DFT-HSE06 run on monoclinic HfO2 in P21/c, monoclinic, W in an interstitial position (W_i), charge -1, spin 1/2, about C1 symmetry, nucleus: O with 4 Hf at 2.15 to 2.30 Å and 1 W at 2.28 Å, 2.28 Å from the atom with the most spin finished: principal ¹⁷O hyperfine value (smallest in size) = -5.07 MHz, principal ¹⁷O hyperfine value (middle in size) = -5.85 MHz, principal ¹⁷O hyperfine value (largest in size) = -10.2 MHz, core-polarization part of the isotropic ¹⁷O hyperfine coupling = 0.54 MHz
DFT-HSE06 run on alpha-quartz SiO2 in P3221, As on Si's site next to B on Si's site, charge -1, spin 1/2, about C1 symmetry, nucleus: O with 1 Si at 1.60 Å and 1 As at 1.89 Å, 1.89 Å from the atom with the most spin (remark: this charge is never the stable one) finished: principal ¹⁷O hyperfine value (smallest in size) = -117 MHz, principal ¹⁷O hyperfine value (middle in size) = -118 MHz, principal ¹⁷O hyperfine value (largest in size) = -227 MHz, core-polarization part of the isotropic ¹⁷O hyperfine coupling = 28.5 MHz